clean Ru(10-10), reaction Hf(NMe2)4 → C8H23HfN4* + H* (by C-H scission; Hf(NMe2)4 = tetrakis(dimethylamido)hafnium) at a full inhibitor layer of (dimethylamino)trimethylsilane (bound by SiMe3(NMe2) → SiC5H14N* + ½ H2; 2.2 per nm²), 0.92 nm² cell, gas at 10 Pa / transition-state theory on rev-vdW-DF2//r2SCAN+rVV10 (remark: not checked against measurements; its electronic state is in doubt; r2SCAN+rVV10's magnetism here may be an artefact; with estimated vibrations) / log10 of the reverse rate constant in s⁻¹ (250 °C) 9.7 / log10 of the reaction probability per collision (250 °C) -9.7
a-HfO2 slab with 6.7 surface OH per nm², reaction O-[C3H9Si]* + InCp → O-In* + [C3H9Si]C5H5 (InCp = (cyclopentadienyl)indium) at a full inhibitor layer of (dimethylamino)trimethylsilane (bound by SiMe3(NMe2) + H* → SiC3H9* + C2H7N; 2.5 per nm²), 1.19 nm² cell, gas at 10 Pa / transition-state theory on HSE06-D3(BJ)//r2SCAN+rVV10 (remark: not checked against measurements; a higher saddle may lie on the way; from a constrained structure, not a true saddle; one patch of a glass that a learned potential made; with estimated vibrations) / log10 of the net rate per site in s⁻¹, ignoring competing reactions (150 °C) -24.4 / log10 of the net rate per site in s⁻¹, ignoring competing reactions (250 °C) -19.7 / log10 of the net rate per site in s⁻¹, ignoring competing reactions (350 °C) -16.5
a-SiO2 slab with 4.1 surface OH per nm², reaction O-[C3H9Si]* + AlH3(NMe3) → O-AlH2(NMe3)* + [C3H9Si]H (AlH3(NMe3) = trihydrido(trimethylamine)aluminium) at a full inhibitor layer of (dimethylamino)trimethylsilane (bound by SiMe3(NMe2) + H* → SiC3H9* + C2H7N; 2.8 per nm²), less one molecule per cell,, 1.45 nm² cell, gas at 10 Pa / transition-state theory on ωB97M-V//r2SCAN+rVV10 (remark: not checked against measurements; from a constrained structure, not a true saddle; one patch of a glass that a learned potential made; the slab has a lower form; with estimated vibrations) / log10 of the net rate per site in s⁻¹, ignoring competing reactions (150 °C) -5.4 / log10 of the net rate per site in s⁻¹, ignoring competing reactions (250 °C) -4.6 / log10 of the net rate per site in s⁻¹, ignoring competing reactions (350 °C) -4.0
bare (100) face of TiN, iodoethane adsorbed, 1.16 nm² cell, gas at 10 Pa / transition-state theory on optB88-vdW//r2SCAN+rVV10 (remark: not checked against measurements) / log10 of the equilibrium fractional coverage by the intact molecule, ignoring reactions (250 °C) -6.0
clean W(110), tetrakis(dimethylamido)hafnium adsorbed on a full inhibitor layer of pinacolborane (bound by HBpin → BC6H12O2* + ½ H2; 2.7 per nm²), 1.48 nm² cell / transition-state theory on r2SCAN+rVV10 (remark: not checked against measurements; with estimated vibrations) / Arrhenius activation energy of molecular desorption (250 °C) 0.65 eV / log10 of the prefactor of molecular desorption in s⁻¹ (250 °C) 19.1 / log10 of the rate constant of molecular desorption in s⁻¹ (150 °C) 11.3 / log10 of the rate constant of molecular desorption in s⁻¹ (250 °C) 12.8